Crystal	Symmetry	Case	Functional	Remark	Result
Ag1 F1 Po1 Ra1	No. 129	(100) surface, 9.4 Å thick film	HSE06	-	mean NN distance 2.739 Å; slab thickness between the outermost nuclei 7.890 Å; separation of the closest pair of atoms 2.574 Å
Pt8Ag intermetallic	No. 162	(0001) surface, 20.4 Å thick film	r2SCAN	-	mean NN distance 2.776 Å; slab thickness between the outermost nuclei 18.25 Å; separation of the closest pair of atoms 2.764 Å
Fe4Pd4Ni5 intermetallic	-	(100)-oriented slab, around 9 Å in thickness, indices relative to the ordered structure's axes, outermost Fe exchanged for Pt	PBEsol	-	mean NN distance 2.450 Å; vertical distance between the top and bottom atoms 8.748 Å; nearest-neighbor distance between a substituted site and the rest of the film 2.467 Å
PbSn2SSe2	I4/mmm	(110) surface, 8.9 Å film	PBEsol	-	mean NN distance 2.864 Å; slab thickness between the outermost nuclei 5.762 Å; separation of the closest pair of atoms 2.830 Å
MgCd2Se3	P-3m1	(10-10) surface, 13.7 Å film	HSE06	-	mean NN distance 2.614 Å; slab thickness between the outermost nuclei 13.89 Å; separation of the closest pair of atoms 2.479 Å
gamma-palladium(II) chloride	-	free-standing 2D crystal, 1 monolayer	rVV10	-	mean NN distance 2.353 Å; vertical distance between the top and bottom atoms 2.771 Å; a-axis length 3.906 Å; unit cell dimension b 6.525 Å
MgPb3S2Se2	R-3m	(10-10) surface, 4.7 Å film	HSE06	-	mean NN distance 2.670 Å; slab thickness between the outermost nuclei 4.456 Å; separation of the closest pair of atoms 2.413 Å
Pb3 S2 Se2 Sn1	No. 123	(110) surface, 14.9 Å thick film	r2SCAN	-	mean NN distance 2.852 Å; slab thickness between the outermost nuclei 12.08 Å; separation of the closest pair of atoms 2.780 Å
Zr3PtPd2Zn3	P-62m	(10-10) surface, 6.2 Å film	r2SCAN	-	mean NN distance 2.634 Å; slab thickness between the outermost nuclei 4.491 Å; separation of the closest pair of atoms 2.573 Å
RhNi3	Pm-3m	(111) surface, 6.2 Å film	PBEsol	-	mean NN distance 2.483 Å; slab thickness between the outermost nuclei 4.125 Å; separation of the closest pair of atoms 2.475 Å
barium titanate	No. 12	(001) surface, 6.0 Å thick film	HSE06	-	mean NN distance 1.971 Å; slab thickness between the outermost nuclei 4.761 Å; separation of the closest pair of atoms 1.694 Å
SrCu2In5 intermetallic	No. 12	(001) surface, 12.1 Å thick film	r2SCAN	-	mean NN distance 2.705 Å; slab thickness between the outermost nuclei 11.01 Å; separation of the closest pair of atoms 2.598 Å
TaW2Mo4 intermetallic	No. 107	(110) surface, 4.5 Å thick film	r2SCAN	-	mean NN distance 2.558 Å; slab thickness between the outermost nuclei 2.172 Å; separation of the closest pair of atoms 2.531 Å
B1 lead sulfide	-	(110) surface, 8.3 Å thick film	r2SCAN	-	mean NN distance 2.736 Å; slab thickness between the outermost nuclei 6.491 Å; separation of the closest pair of atoms 2.732 Å
YPdNiIn intermetallic	No. 216	(110) surface, 7.0 Å thick film	r2SCAN	-	mean NN distance 2.712 Å; slab thickness between the outermost nuclei 4.870 Å; separation of the closest pair of atoms 2.606 Å
Pd2P	Fm-3m	(111) surface, 9.8 Å film	r2SCAN	-	mean NN distance 2.421 Å; slab thickness between the outermost nuclei 7.752 Å; separation of the closest pair of atoms 2.396 Å
RhCo intermetallic	No. 164	(10-10) surface, 4.5 Å thick film	PBEsol	-	mean NN distance 2.423 Å; slab thickness between the outermost nuclei 3.376 Å; separation of the closest pair of atoms 2.358 Å
CaCoNi2Ga4 intermetallic	No. 166	(11-20) surface, 10.0 Å thick film	r2SCAN	-	mean NN distance 2.473 Å; slab thickness between the outermost nuclei 8.311 Å; separation of the closest pair of atoms 2.354 Å
Pd8CuIn2 intermetallic	-	(100)-oriented slab, around 13 Å in thickness, indices relative to the ordered structure's axes, outermost In exchanged for Ag	PBEsol	-	mean NN distance 2.633 Å; vertical distance between the top and bottom atoms 12.43 Å; nearest-neighbor distance between a substituted site and the rest of the film 2.689 Å
SrO2	Immm	(100) surface, 6.3 Å film	HSE06	-	mean NN distance 1.818 Å; slab thickness between the outermost nuclei 4.107 Å; separation of the closest pair of atoms 1.463 Å
Ti2Ga3 intermetallic	No. 83	(110) surface, 4.4 Å thick film	r2SCAN	-	mean NN distance 2.626 Å; slab thickness between the outermost nuclei 3.146 Å; separation of the closest pair of atoms 2.567 Å
S4 Se1 Sr5	No. 12	(100) surface, 12.3 Å thick film	HSE06	-	mean NN distance 2.861 Å; slab thickness between the outermost nuclei 10.86 Å; separation of the closest pair of atoms 2.731 Å
strontium iron gold oxide (Sr2FeAuO6)	No. 148	(11-20) surface, 8.4 Å thick film	r2SCAN	not the ground state	mean NN distance 1.980 Å; slab thickness between the outermost nuclei 8.029 Å; separation of the closest pair of atoms 1.707 Å
strontium iron cobalt silicide (SrFeCoSi2)	-	(100)-oriented slab, approximately 12 Å thick, with Ba on the outermost Sr sites	PBEsol	-	mean NN distance 2.409 Å; vertical distance between the top and bottom atoms 10.68 Å; nearest-neighbor distance between a substituted site and the rest of the film 3.305 Å